First-principles data

We ran DFT-r2SCAN on Cs3RbCa2F9 (P-3m1) and found that its E_form is -3.2 eV per atom. When orthorhombic In3AuLa2 (Pmm2) is calculated with DFT-r2SCAN, the E_form is -0.7 eV per atom.